formula; symmetry; system; method; result
InGaZnO4 (IGZO); P2/m, no. 10; aluminum-for-gallium substitution, ordered rows of Ga and Zn, defect charge 0, Cs point symmetry; RPBE at r²SCAN's lattice; mean separation of the defect's aluminum atom from 3 neighbouring oxygen atoms 1.815 angstrom
α-quartz silicon dioxide; P3_221, no. 154; aluminum-for-silicon substitution paired with a nitrogen-for-oxygen substitution, C1-symmetric defect with net charge 0; HSE06 at r²SCAN's lattice; "mean separation of the defect's aluminum atom from 3 neighbouring oxygen atoms 1.697 angstrom; bond length r(N–Si) in the defect centre 1.770 angstrom"